Simulation summary

## Ba2RhTaO6 [Fm-3m]
DFT-r2SCAN results
Poisson's ratio (Hill average): 0.260
longitudinal speed of sound in a polycrystal: 6.199 km/s
transverse speed of sound in a polycrystal: 3.529 km/s
elastic Debye temperature: 492.6 K

## cubic Cs2PdH6 (cesium palladium hydride) [Fm-3m, No. 225]
DFT (LDA) results
Poisson's ratio (Hill average): 0.347
longitudinal speed of sound in a polycrystal: 2.483 km/s
transverse speed of sound in a polycrystal: 1.201 km/s
elastic Debye temperature: 152.6 K

## cubic intermetallic Pd7Cu [Fm-3m, No. 225]
vdW-DF3-opt1 results
Poisson's ratio (Hill average): 0.371
longitudinal speed of sound in a polycrystal: 4.797 km/s
transverse speed of sound in a polycrystal: 2.170 km/s
elastic Debye temperature: 299.3 K

## cubic SrPdF6 (strontium palladium fluoride) [Fm-3m, No. 225]
HSEsol results
Poisson's ratio (Hill average): 0.338

## cubic intermetallic LiIr2 [Fd-3m, No. 227]
DFT-HSE06 results
Poisson's ratio (Hill average): 0.367
longitudinal speed of sound in a polycrystal: 4.352 km/s
transverse speed of sound in a polycrystal: 1.996 km/s
elastic Debye temperature: 267.2 K

## NaCl-type yttrium arsenide
DFT-r2SCAN results
Poisson's ratio (Hill average): 0.216
longitudinal speed of sound in a polycrystal: 5.354 km/s
transverse speed of sound in a polycrystal: 3.221 km/s
elastic Debye temperature: 364.3 K

## BeO [Pm-3n]
DFT-PBEsol results
Poisson's ratio (Hill average): 0.277
longitudinal speed of sound in a polycrystal: 10.90 km/s
transverse speed of sound in a polycrystal: 6.053 km/s
elastic Debye temperature: 987.4 K
expt.: BeO (P63mc): Poisson's ratio 0.26 (ceramic), longitudinal speed of sound 11.44 km/s (ceramic, 99.9% pure, 0.6% porosity), Debye temperature 1173 K; BeO (wurtzite, P63mc): transverse speed of sound 7.279 km/s (298 K, Hill average of single-crystal elastic constants, ultrasonic pulse)

## tetragonal intermetallic MnFePd [I4mm, No. 107]
DFT-PBEsol results
remark: not the ground state
Poisson's ratio (Hill average): 0.319
longitudinal speed of sound in a polycrystal: 5.290 km/s
transverse speed of sound in a polycrystal: 2.728 km/s
elastic Debye temperature: 383.6 K

## ScRhPtAu [Pmmm]
DFT-PBEsol results
Poisson's ratio (Hill average): 0.301
longitudinal speed of sound in a polycrystal: 4.715 km/s
transverse speed of sound in a polycrystal: 2.515 km/s
elastic Debye temperature: 334.7 K

## Nb2WMo [Cmm2]
DFT-PBEsol results
Poisson's ratio (Hill average): 0.331
longitudinal speed of sound in a polycrystal: 5.499 km/s
transverse speed of sound in a polycrystal: 2.765 km/s
elastic Debye temperature: 363.4 K

## cubic intermetallic TiRu2 [Fd-3m, No. 227]
DFT-HSE06 results
Poisson's ratio (Hill average): 0.397
longitudinal speed of sound in a polycrystal: 5.992 km/s
transverse speed of sound in a polycrystal: 2.474 km/s
elastic Debye temperature: 339.2 K

## orthorhombic intermetallic Y2PtZn [Amm2, No. 38]
DFT-PBEsol results
Poisson's ratio (Hill average): 0.369
longitudinal speed of sound in a polycrystal: 3.793 km/s
transverse speed of sound in a polycrystal: 1.728 km/s
elastic Debye temperature: 207.2 K